Simulation summary

| Formula | Space group | Theory | Remark | net magnetic moment μ [μB/atom] |
|---|---|---|---|---|
| tetragonal CsPtAu₂Ga₄ | #123 | r²SCAN+rVV10 | - | 0.0 |
| CsTi9Al2Bi3 | P-3m1 | r²SCAN+rVV10 | the magnetic order is undecided | 0.0 |
| PaCoC | P42/mmc | r2SCAN | - | 0.0 |
| triclinic LiMgSn₂Ta₃WO₁₆ | #1 | r2SCAN | - | 0.0 |
| rhombohedral AgMn₁₂Se₁₂At | #146 | HSE06 | - | 0.0 |
| orthorhombic Ta₃Ir₁₂Ge₂ | #21 | r2SCAN | - | 0.0 |
| orthorhombic Y₄Ga₂SiSb | #63 | r2SCAN | the magnetic order is undecided | 0.1 |
| orthorhombic BiSn₅Se₆ | #38 | rev-vdW-DF2 | - | 0.0 |
| Fe2O(NO3)4 | C2/c | r²SCAN+U+rVV10 | - | 0.0 |
| cubic YIn₁₅N₁₆ | #217 | r²SCAN+rVV10 | - | 0.0 |
| orthorhombic Ac₃AlO₆ | #36 | r2SCAN | - | 0.0 |
| Zr4GeSi | P4/mcc | r2SCAN | - | 0.0 |